With r²SCAN+rVV10, we obtain for cadmium tin arsenide (CdSnAs2) in Pbam, orthorhombic a volume of 27.9 Å³/atom.
With DFT (r2SCAN), we obtain for Mo3Co2Cu3 in P2/m, monoclinic a volume of 12.9 Å³/atom.